First-principles data

revTPSS run on CsCl-type cobalt aluminide finished: elastic constant C33 = 340 GPa, elastic constant C44 = 162 GPa, elastic constant C66 = 162 GPa
HSE06+D3 run on NaMnF3 (sodium manganese trifluoride) (Pnma, #62) finished: elastic constant C33 = 97.8 GPa, elastic constant C44 = 23.0 GPa, elastic constant C66 = 28.3 GPa